Simulation summary

r2SCAN run on Sc2NiAuC (space group P4/mmm) finished: distance between the nearest nickel and carbon atoms = 1.84 Å, distance between the nearest scandium and carbon atoms = 2.28 Å, distance between the nearest scandium and gold atoms = 2.93 Å
r2SCAN run on Pt5AuZn2 (space group Pbam, orthorhombic) finished: distance between the nearest platinum and zinc atoms = 2.71 Å, dNN(Pt–Pt) = 2.74 Å, distance between the nearest platinum and gold atoms = 2.76 Å
r2SCAN+rVV10 run on Cm4Po3S4 (space group C2/m, monoclinic) finished: Cm–S nearest-neighbor distance = 2.74 Å, dNN(Po–Po) = 3.01 Å, Cm–Po nearest-neighbor distance = 3.22 Å
r2SCAN+rVV10 run on CsLiO (space group Cmce, orthorhombic) finished: distance between the nearest lithium and oxygen atoms = 1.91 Å, distance between the nearest cesium and oxygen atoms = 2.98 Å